DFT results

With r²SCAN+DMFT at 600 K, paramagnetic, we obtain for V2Si4O11 in P-1, No. 2 a largest instantaneous local moment along one axis by DMFT of 2.14 μB, a paramagnet's largest lasting local moment along one axis by DMFT of 1.97 μB and a gap of the paramagnet by DMFT of 1.96 eV. With DFT-r2SCAN, we obtain for ScPd2B (10-12) in P6_222, No. 180 a work function of 3.94 eV. With DFT-r2SCAN, we obtain for ZrCoGe in Pnma, No. 62 a spin polarisation of a current along its best direction of 17 %, a largest altermagnetic splitting of 0.42 eV, a mean altermagnetic splitting of 0.044 eV and a lead of the best altermagnetic order over the best other of 6.7 meV per magnetic atom. With DFT-r2SCAN, we obtain for Cr3Si-type Mo3Os a density of 12.94 g/cm³, an energy above competing phases of 26 meV/atom, a cohesive energy of 6.24 eV/atom and a states at Fermi level of 0.91 per eV per atom. When it is measured, the density is 13.1 g/cm³ (approximate). With DFT-r2SCAN, we obtain for zinc silicate (Zn2SiO4) in R-3, No. 148 (non-spin-polarized) a density of 4.26 g/cm³ and a cohesive energy of 4.97 eV/atom. Experimentally, Zn2SiO4 (willemite, R-3) has a density of 4.17 g/cm³ (X-ray density from cell). Calculations on sodium orthothioborate (Na3BS3) in C2/c, No. 15 with diffusion Monte Carlo on cohesion (with LDA's fixed nodes, against r²SCAN) yield a correction by diffusion Monte Carlo to the cohesive energy of -0.01 eV per atom. With DFT-r2SCAN, we obtain for TlCuMnS2 in I-4m2 a shear modulus of 17 GPa and a Young's modulus of 46 GPa. With r²SCAN+rVV10, we obtain for CuNbF6 in P4_2/mcm, No. 132 a shear modulus of 13 GPa and a Young's modulus of 36 GPa. Calculations on L12 Ni3Ge (111) in Pm-3m, No. 221 with DFT-r2SCAN yield a work function of 4.91 eV. Calculations on Zr8Co2N in C2/m, No. 12 with DFT-r2SCAN yield a bulk modulus of 114 GPa. Calculations on Mg8ZnN6 in P6_3/mcm, No. 193 with DFT-r2SCAN yield an energy of formation of -0.79 eV/atom. With r²SCAN+rVV10, we obtain for TmTe5 in Cmcm, No. 63 an energy of formation of -0.60 eV/atom.